Simulation summary

CsAgInF₆ (Imma) by r²SCAN shifted to the HSE06 gap -> refractive index along the a axis at 589 nm 1.99, index of refraction for b-polarized light (589 nm) 1.53, refractive index n in the crystallographic c direction at λ = 589 nm 1.54
LuScCoSi₂ (C2/m) by r²SCAN -> avg. Bader vol. (Lu) 15.5 Å3, avg. Bader vol. (Sc) 11.0 Å3, avg. Bader vol. (Co) 15.5 Å3, avg. Bader vol. (Si) 20.8 Å3
TiVMn₂ (Fm3̄m) by r²SCAN -> unscreened Drude plasma energy 4.92 eV, lowest-energy plasmon 10.04 eV, solar absorptance αs (opaque) 41 %, daylight transmission at 10 nm thickness 22 %, absorptive part ε2 of the interband dielectric function averaged from 800 to 2500 nm 38
Cu3TeS (P21/m) by r²SCAN+rVV10 -> N_3d(EF) of Cu in states/(eV·Cu atom) 0.36, N_5s(EF) of Te in states/(eV·Te atom) 0.016, N_5p(EF) of Te in states/(eV·Te atom) 0.90, N_3p(EF) of S in states/(eV·S atom) 0.63
LaNiI (P3̄m1) by r²SCAN+rVV10 -> electron effective mass for density of states calculations 3.9 mₑ, CB effective density of states at 300 K 1.9e+20 cm⁻³, energy offset of the second conduction band from the first 0.30 eV, valence-band hole effective mass 1.5 mₑ, effective hole mass for density of states calculations 7.1 mₑ, effective valence band density of states (300 K) 4.7e+20 cm⁻³
LaTaNbGe₂ (I4̄m2) by r²SCAN -> unscreened Drude plasma energy 3.58 eV, lowest unscreened intraband plasma energy over electric-field directions 2.05 eV, lowest-energy plasmon 16.16 eV, solar absorptance αs (opaque) 48 %, daylight transmission at 10 nm thickness 21 %, hyperbolic bandwidth 0.19 eV
Fe₅Co₄ (I4/mmm) by r²SCAN -> formation enthalpy -0.15 eV/atom
MgFeSiO₄ (Pnma) by r²SCAN+U -> magnetic moment per atom 0.00 μ_B/atom